r²SCAN predicts that Ti2NbVO8 (P2/m) has a shortest V–X distance (X in the first shell) of 1.993 angstrom and a longest V bond length in the first coordination shell of 2.005 angstrom.
r²SCAN predicts that ScMnCl5 (C2/c) (spins up-up-down-down) has a magnetic moment per atom of 0.00 Bohr magnetons per atom.
HSE06 predicts that MgInSnP (P4mm) (remark: doubtful: it includes the strain energy of another functional's geometry) has an enthalpy of formation of -0.08 eV/atom.
PBEsol predicts that TaMn3Pd12 (P4/mmm) has an atomic volume of 14.5 Å³/atom.
PET-OMat-S (machine-learned potential) gives ordered PbS0.4Se0.4Te0.2 (C2/m) a minimum optical phonon frequency ω_min at the Γ point (imaginary modes negative) of -54.41 cm^-1.
PET-OMat-S (machine-learned potential) predicts that Mn2Pt3Zn (P-3m1) (remark: not the ground state; without LO-TO splitting) has a highest-frequency Γ mode without LO–TO splitting of 219 cm^-1.
r²SCAN predicts that cubic perovskite potassium nickel trifluoride ((001) biaxial strain, ε = -1.5%) has a magnetic moment per atom of 0.00 Bohr magnetons per atom.
r²SCAN predicts that cotunnite (lead dichloride) (Pnma) (+0.75% shear deformation between [010] and [100]) has a minimum optical phonon frequency ω_min at the Γ point (imaginary modes negative) of 24.58 cm^-1, an orientationally averaged electronic relative permittivity εr,∞ of 4.554 and a static refractive index n(0) averaged over directions of 2.134. In the lab, unstrained PbCl2 (Pnma) shows an electronic permittivity of 4.5 (square of refractive index). In the lab, unstrained PbCl2 (cotunnite, Pnma) shows a refractive index of 2.199 (at 589 nm).
MS2 predicts that MnZrO3 (R3c) has a magnetic moment per atom of 0.00 Bohr magnetons per atom.
BLYP gives a sheet of CdBr2 (-1% uniaxial strain in its plane, at right angles to a shortest lattice vector) a minimum optical phonon frequency ω_min at the Γ point (imaginary modes negative) of 61.84 cm^-1.
MS-PBEl predicts that zinc metatitanate (R32) has a computed band gap of 2.55 eV. In experiments on ZnTiO3 (R-3), the band gap is 3.06 eV.
r²SCAN gives ZnRhCl6 (R-3) a density of states N(E) averaged over approximately EF ± 0.2 eV of 0.686 states/eV per atom.
PBEsol predicts that Fe3SiO (Cmcm) (remark: without LO-TO splitting) has a highest-frequency Γ mode without LO–TO splitting of 673 cm^-1.
PBEsol gives CaCuFeGe2 (I-4m2) (remark: not the ground state) an atomic volume of 16.7 Å³/atom.
EV93 predicts that FeBr2 (C2/m) (on the lattice of MnBr2) has a largest atomic spin magnetic moment of 3.526 μ_B. Experimentally, unstrained FeBr2 (CdI2 type, P-3m1) has an ordered moment of 4.4 μB (for Fe, extrapolated to 0 K).
PBEsol gives ZrGeO4 (Cmmm) a unit-cell parameter a of 6.537 angstrom, a b of 6.679 angstrom, a unit cell dimension c of 3.060 angstrom, a crystal density of 5.664 g cm⁻³ and a nearest-neighbor distance averaged over all atoms of 1.942 angstrom.